1. Mg3Hg5S6Se2 (space group P3m1, no. 156): PET-OMat-S (machine-learned potential) bulk modulus 48 GPa
2. CrMn2Ga (space group Fm-3m, no. 225): SOGGA (remark: doubtful) bulk modulus 228 GPa
3. SrMg2H6 (space group P4/mmm): DFT-HSE06 bulk modulus 43 GPa
4. AuCu4Sn (space group F-43m, no. 216): DFT-PBEsol bulk modulus 139 GPa
5. Ti4In3 (space group P6/mmm, no. 191): PET-MAD-S 1.6 (machine-learned potential) bulk modulus 106 GPa
6. Y3PdAg2 (space group P-3m1, no. 164): DFT-PBEsol bulk modulus 84 GPa
7. Ba2CuAgO8 (space group P1): DFT-PBEsol (remark: doubtful: it relaxed to a cell whose proportions differ from the given one's by over 8%) bulk modulus 49 GPa
8. LuScCu2O2S2 (space group P4mm, no. 99): PBEsol+U+D3(BJ)-ATM bulk modulus 114 GPa
9. Mg2Y2Cu2As3P (space group Cm, no. 8): MACE-MPA-0 (machine-learned potential) bulk modulus 62 GPa
10. BaGaAs (space group P3m1, no. 156): PET-OMAD-S (machine-learned potential) bulk modulus 43 GPa
11. Rb3ClBr2 (space group P-3m1, no. 164): PBEsol+SOC bulk modulus 15 GPa
12. Al2B2As3P (space group Pm, no. 6): DFT-PBEsol bulk modulus 96 GPa
13. TiV2Ir (space group F-43m): SevenNet-0 (machine-learned potential) bulk modulus 213 GPa
14. V2CPb (space group P63/mmc): DFT-HSE06 bulk modulus 134 GPa
15. LaCo2SnSi (space group I4mm): DFT-PBEsol bulk modulus 114 GPa
16. Cs2YSbTe4 (space group P2/m): PET-OMat-S (machine-learned potential) bulk modulus 25 GPa